At the r2SCAN level, Pt3RuNi4 (Pmm2) (remark: doubtful) shows a V/N of 12.9 Å^3/atom.